HSE06 on r2SCAN geometries run on a-InGaZnO4 model prepared by cooling at 3 K/ps, Ga atom (bonded to 4 O; 3.61 Å from the defect) at interstitial H (charge +1; as a hydroxyl; nearest metals Zn at 2.4 Å, Zn at 2.5 Å, In at 2.6 Å, Ga at 2.9 Å and In at 3.0 Å) (remark: such values missed their lab check; a learned potential made the glass; includes a lasting rearrangement of the glass) finished: ⁷¹Ga quadrupolar coupling constant C_Q = 18.7 MHz